Simulation summary

Crystal, Space group, Method, Remark, Ge2SnF8–Ge2SnCl8 mixing energy (C2/m endmembers as reference) [meV/atom]
Ge2SnCl4F4, C2/m, MACE-MPA-0 (machine-learned potential), doubtful: it includes the strain energy of another functional's geometry, -15.69